* an adlayer of MoCp on Mo/Si-terminated tetragonal MoSi2(110), 1.61 nm² cell: rev-vdW-DF2 (remark: lies above a mixture of thinner and denser layers in rev-vdW-DF2) work function at a coverage of 1.2 per nm² 3.88 eV, average Bader charge per adsorbate at a coverage of 1.2 nm⁻² -0.06 e, work function at a coverage of 3.1 per nm² 3.57 eV, average Bader charge per adsorbate at a coverage of 3.1 nm⁻² 0.01 e
* YNiSi (space group Pnma), r2SCAN structure, axes b < a < c: DFT-PBEsol average Fermi velocity 3.62 ×10⁵ m/s
* isolated neutral Se–Bi atom pair, lowest electronic state found, classical scattering by the repulsive part of the potential, Se striking Bi at rest, by laboratory energy: scalar-relativistic r²SCAN (remark: not checked against measurements) −(1/N)(dE/dx)_n at E = 138 eV 291 eV Å², −(1/N)(dE/dx)_n at E = 413 eV 560 eV Å², −(1/N)(dE/dx)_n at E = 1378 eV 1060 eV Å², −(1/N)(dE/dx)_n at E = 4134 eV 1740 eV Å²
* AlIr (space group Pm-3m, No. 221), [001](110) slip, under 2% tensile biaxial strain in the plane: PBEsol on r²SCAN geometries (remark: not checked against measurements) unstable SFE with out-of-plane relaxation only 1911 mJ/m²
* Si(100)-(2×1), with one OH and one H on each dimer, and every OH on the same side of the row, reacted EtCOOH (inserted into a surface Si-Si bond), coverage 0.85 per nm²: r²SCAN on r²SCAN+rVV10 geometries (remark: other products may be lower) change in the vacuum energy level from the adsorbate-free to the adsorbate-covered surface -0.27 eV
* atomic I adsorbed on Sc/Si-terminated ScSi(010) (axes c < a < b): rev-vdW-DF2 (remark: the program warned about an electronic state) smallest bond length between I of the adsorbate and Sc of the surface 3.01 Å
* pseudomorphic Nb film on Os(0001): DFT-PBEsol (remark: the same calculation in r2SCAN+rVV10 missed its lab check on wetting; the program warned about an electronic state) E$_{b}$ per atom at 1 ML vs. free atoms (positive = bound) 7.82 eV
* the gas-phase reaction NH3 → NH2 + H: PBE0-D3(BJ) N-H bond length to the leaving ligand in the reactant 1.012 Å, summed Wiberg-Mayer bond order to the departing ligand 0.90, relaxed force constant of the dissociating bond 698 N/m, net charge on the dissociating ligand in the undissociated reactant from Bader analysis 0.35 e, bond snapping energy (electronic, unrelaxed fragments) 470 kJ mol⁻¹
* the gas-phase reaction GeH3(NH2) → GeH2(NH2) + H: a collision-limit estimate on ωB97M-V//PBE0-D3(BJ) (remark: not checked against measurements) log10 of an upper bound on the high-pressure rate constant in s⁻¹ at 200 °C -20.4, log10 of an upper bound on the high-pressure rate constant in s⁻¹ at 300 °C -13.9, log10 of an upper bound on the high-pressure rate constant in s⁻¹ at 400 °C -9.4
* the gas-phase reaction Co(acac)(cod) + H2 → CoH(cod) + Hacac, acac: acetylacetonato, cod: 1,5-cyclooctadiene: r²SCAN-D4//PBE0-D3(BJ) (remark: not checked against measurements; the saddle lies below the separated products; a ground state's spin is unsure; oxidative addition wasn't searched) enthalpy of activation at 298 K (one step, relative to separated reactants) 97.6 kJ mol⁻¹
* Pt(001)/P4mm-PbTiO$_{3}$(001)/Pt(001) junction in short circuit, 17 cation planes thick, ending in TiO2, fcc Pt strained to fit the film, abrupt single-domain model, with Nb in place of all the outermost cations at its top interface, polarized toward the top interface, planes counted from the interface that the polarization points away from: r²SCAN+rVV10 (remark: not checked against measurements) DOS(E$_{F}$) of cation plane 13 0.00010 per eV per cation, DOS(E$_{F}$) of cation plane 14 0.00024 per eV per cation, DOS(E$_{F}$) of cation plane 15 0.0047 per eV per cation, DOS(E$_{F}$) of cation plane 16 0.0056 per eV per cation, DOS(E$_{F}$) of cation plane 17 0.14 per eV per cation
* amorphous In-Ga-Zn oxide (In:Ga:Zn = 10:1:1), O atom (bonded to 3 In and 1 Zn; 3.64 Å from the defect) at an O vacancy (charge 0; the missing O was bonded to 2 In and 1 Zn; nearest metals In at 1.7 Å, In at 1.9 Å, Zn at 2.1 Å, In at 3.4 Å and In at 3.5 Å): DFT-r2SCAN (remark: not checked against measurements; a learned potential made the glass; it may ionize in a larger cell; with the core hole its sign may differ) initial-state ΔBE(O 1s) vs. the O mean in the defect-free film -0.50 eV, initial-state contribution to the O 1s binding energy shift, referenced to the same atom with no defect present -0.20 eV
* non-crystalline InGaZnO$_{4}$, O atom (bonded to 1 In, 1 Ga and 2 Zn; to 1 In, 1 Ga and 1 Zn without the defect; 2.76 Å from the defect) at an O vacancy (charge 0; the missing O was bonded to 1 In and 3 Zn; nearest metals In at 1.6 Å, Zn at 1.8 Å, Zn at 2.2 Å, Zn at 2.6 Å and In at 3.2 Å): DFT-r2SCAN (remark: such values missed their lab check; a learned potential made the glass) ¹⁷O C_Q 3.35 MHz, electric-field-gradient (EFG) asymmetry η 0.71
* CH$_{3}$-functionalized a-SiO$_{2}$ with 4.1 Si-CH$_{3}$ sites per nm², surface C atom (bonded to 2 H and Si, and to C of the adsorbate; 1.5 Å below the adsorbate-free surface's top heavy atom) beside reacted CF2 (turned into CHF2 (with H from the slab, on C)), coverage 0.69 per nm²: r²SCAN+rVV10 (remark: one small patch, and a learned potential made the glass; other products may be lower) r(C-H) 1.09 Å, r(C-Si) 1.86 Å, d(C_surf–C_ads) 1.50 Å
* an extra Bi atom in organosilicate glass (SiCOH) with CH2 as a quarter of its bridges, charge 0, mean over cells: DD-PBE0 on r²SCAN geometries (remark: not checked against measurements; the glass is a bond-switching model; a saddle is unconfirmed) migration barrier over 10 Å from the lowest-energy site 1.81 eV
* the reaction Mo(NH2)F5* → Mo(NH2)F4* + F* on Mo/N-terminated β-Mo2N(001): r²SCAN+rVV10//rev-vdW-DF2 (remark: the same calculation in rev-vdW-DF2 missed its lab check; may include the slab's own magnetism) activation energy from the adsorbed reactant 0.43 eV
* Ir(111), with a quarter layer of O in fcc hollows (2×2), surface Ir atom (bonded to O and 9 Ir; 1.2 Å below the surface's top heavy atom; one of 12 alike): r²SCAN ΔSCF on r²SCAN+rVV10 geometries Ir 4f7/2 core-level binding energy (CLBE, Fermi-level reference, aligned to one measured peak) 60.71 eV, Ir 4f7/2 CLS relative to the substrate component -0.10 eV, initial-state contribution to the Ir 4f7/2 core-level shift relative to the substrate peak -0.12 eV, core-hole screening contribution to the Ir 4f7/2 BE shift relative to the substrate signal 0.02 eV
* W_Ru defect 4.2 Å beneath the CsCl-type RuSi(110) surface with mixed Ru/Si termination: rev-vdW-DF2 W height above the topmost atoms of the clean surface -4.15 Å, off-site displacement of W 0.09 Å, W–Si NN distance 2.55 Å, W–Ru NN distance 2.96 Å, QTAIM charge of W 0.03 e, maximum displacement of the host atoms 0.12 Å
* the reaction Ti(C2H5)(CH3)Cl2* → Ti(C2H4)(CH3)Cl2* + H* on Al-terminated γ-TiAl(110): rev-vdW-DF2 (remark: this method puts whole depositions too far uphill) reaction energy at infinite separation of the adsorbed species 0.07 eV
* In$_{2}$O$_{3}$ (cubic, Ia-3) with a substitutional Sb content of 9.5×10²⁰/cm³ (3.12% of In lattice sites), periodic array of neutral dopants, site beside 6 O, at the undoped r2SCAN lattice, second-lowest competing form, moved to the site beside 6 O, site symmetry 2: DFT-r2SCAN (remark: not checked against measurements) energy relative to the preferred form with site symmetry -3 0.070 eV, mean nearest-neighbour distance of antimony 2.187 Å, shortest distance from Sb to an atom in its first coordination shell 2.129 Å, longest bond length around Sb 2.231 Å, Sb off-center displacement 0.02 Å
* monoclinic hafnium(IV) oxide, $\mathrm{B_{i}}$, charge -2, spin 1/2, about C1 symmetry: r²SCAN on HSE06 geometries (remark: this charge is never the stable one) total spin-up minus spin-down population of the B atoms 0.44 electrons, total spin-up minus spin-down population of the Hf atoms 0.26 electrons, total spin-up minus spin-down population of the O atoms 0.30 electrons
* the reaction MoO(PhEt)* → Mo(PhEt)* + O* on Mo(111), PhEt: ethylbenzene: harmonic transition-state theory on RPBE//rev-vdW-DF2 log10 of the forward rate coefficient in s⁻¹ at 200 °C 7.3, log10 of the forward rate coefficient in s⁻¹ at 300 °C 8.4, log10 of the forward rate coefficient in s⁻¹ at 400 °C 9.1, common logarithm of the rate constant of the back reaction in s⁻¹ per site, at 300 °C and unit coverages 5.6
* gas-phase dissociative ionization e⁻ + NHSiMe3 → (CH3)2SiNH + CH3⁺ + 2 e⁻, parent molecule: trimethylsilylaminyl radical: r²SCAN-D4//ωB97X-D3(BJ) (remark: not checked against measurements) thermodynamic threshold energy at 0 K 11.91 eV
* platinum (space group Fm-3m, No. 225), unsupported 1.18-nm-thick nanosheet with (100) faces, made, 6 atomic layers, 300 K, current along [011]: r²SCAN on rescaled PBEsol geometries (remark: not checked against measurements) ballistic conductance per unit width 23.3 G₀/nm, Sharvin conductance per unit cross section G$_{Sh}$/A 1.53 ×10¹⁵ S/m², ballistic conductance per area normalized to the bulk value 0.751, conductivity normalised by its bulk value at the same constant τ 0.512
* rutile SnO2 (space group P42/mnm), Sb on Sn's site, charge +1, no free-carrier scattering, 1e20 defects/cm³, averaged over directions: HSE06 (partly with r²SCAN force constants) + T-matrix and Boltzmann transport (remark: the same calculation in r2SCAN missed its lab check on dopants that give free carriers; the defect's scattering is probably a little low) phonon thermal conductivity at 300 K with defect-induced force-constant changes but no mass difference 45.6 W/(m K)
* isolated neutral C–Ar atom pair, lowest electronic state found, relative to the separate atoms: scalar-relativistic LDA (remark: not checked against measurements) interaction potential at an internuclear distance of 1.4 Å 2.950 eV, interaction potential at an internuclear distance of 1.5 Å 1.676 eV, interaction potential at an internuclear distance of 1.6 Å 0.879 eV, interaction potential at an internuclear distance of 1.8 Å 0.045 eV, interaction potential at an internuclear distance of 2 Å -0.275 eV, interaction potential at an internuclear distance of 2.2 Å -0.352 eV
* baddeleyite (zirconium(IV) oxide), $\mathrm{Si_{Zr}}$-$\mathrm{F_{O}}$ associate, charge -1, at a 4-fold site of O, C1 symmetry: PBEsol at r²SCAN's lattice interatomic distance d_Si–O from the defect Si, averaged over 3 adjacent O atoms 1.780 Å, interatomic distance d_F–Zr from the defect F, averaged over 2 adjacent Zr atoms 2.205 Å
* polar o-phase (Pca21) Hf$_{0.5}$Zr$_{0.5}$O$_{2}$ (010) film with 5 layers of metal ions and vacuum on both sides, polar axis c, Hf and Zr in alternate planes, bare: r²SCAN+rVV10 (remark: not checked against measurements; the k-mesh can miss a band edge) surface ionization potential on the side where the vacuum level lies higher 7.46 eV, ionisation energy on the lower-vacuum-level side 7.15 eV, electron affinity E$_{ea}$ of the termination with the higher vacuum energy 3.53 eV, electron affinity of the surface with the lower vacuum level 3.22 eV, calculated band gap (counting any surface states) 3.9 eV
* oxygen-vacancy–fluorine complex near the amorphous SiO$_{2}$/amorphous InGaZnO$_{4}$ interface (model no. 2), 0.4 Å into the amorphous SiO2 from interface 1: DFT-HSE06 (remark: one site in one model; a metastable level; this method missed its lab check) (0/-1) charge transition level above the VBM of amorphous InGaZnO$_{4}$ 2.59 eV
* wurtzite gallium mononitride (space group P6$_{3}$mc, No. 186), $\mathrm{Ru_{Ga}}$, in its lowest form at each charge: DFT-r2SCAN (remark: the spin is unsure; one charge would lose its carrier to a band; not checked against measurements) (-/0) CTL above the VBM 2.58 eV, ∂(ε(0/-1) − E$_{VBM}$)/∂P 21 meV/GPa, pressure coefficient of the depth of the (0/-1) charge transition level below the conduction band edge 15 meV/GPa
* CH$_{3}$CH$_{2}$C(O)CCHCHCH adsorbate on Co(0001): rev-vdW-DF2 Bader charge on the adsorbate (net) -1.33 e, work function shift on adsorption at 1 adsorbate per 0.85 nm² -1.09 eV, wavenumber of the stiffest harmonic adsorbate mode 3037 1/cm
* tetragonal PbTiO3 (space group P4mm), Al on Pb's site: DFT-HSE06 (remark: the host's gap is unsure; not checked against measurements) (0/+) CTL above the VBM 2.79 eV, (0/+) CTL below the CBM 0.35 eV